* YGaAl2N4 (yttrium gallium aluminum nitride) (space group P-42m, #111), uniaxial strain ε = +0.5% along [001]: PBEsol calculated energy band gap 1.80 eV
* InGaN2 (indium gallium nitride) (space group P3m1, #156), uniaxial strain ε = +0.5% along [0001]: GFN1-xTB (tight binding) atomic volume 15.0 A^3/atom
* cubic antiperovskite Ba3NAs, uniaxial strain ε = -0.5% along [111]: r²SCAN lowest zone-centre optic mode frequency (negative when imaginary) -191.2 1/cm
* intermetallic Ga3Li (space group Pm-3m, #221), -2.4% equibiaxial strain in (111), other strain components zero: PBE D(E) averaged from about 0.2 eV below to about 0.2 eV above EF 0.351 states/eV per atom, energy relative to the unstrained structure 6.976 meV/atom, average of the two in-plane principal stresses (tension taken as positive) -3.037 GPa
* intermetallic Ag4PdNiSn2 (space group Pm, #6), +2% equibiaxial strain in (001), other strain components zero: PBEsol D(E) averaged from about 0.2 eV below to about 0.2 eV above EF 0.430 states/eV per atom, energy relative to the unstrained structure 7.345 meV/atom, average of the two in-plane principal stresses (tension taken as positive) 4.841 GPa
* PbO (lead oxide), freestanding sheet, in-plane strain: +1.5%, biaxial: MACE-MPA-0 (machine-learned potential) energy relative to the unstrained structure 2.665 meV/atom, average in-plane stress (tensile positive) 0.632 N/m
* PbSi4C5 (space group I-4): MS2 (remark: doubtful: it includes the strain energy of another functional's geometry) E_f 0.12 eV/atom
* TiCoGe (titanium cobalt germanide) (space group P-62m, #189), -1.2% (11-20) biaxial strain: PBE D(E) averaged from about 0.2 eV below to about 0.2 eV above EF 0.806 states/eV per atom, spin polarization near EF 13.77 %, largest on-site spin moment 0.358 μ_B, energy relative to the unstrained structure 3.508 meV/atom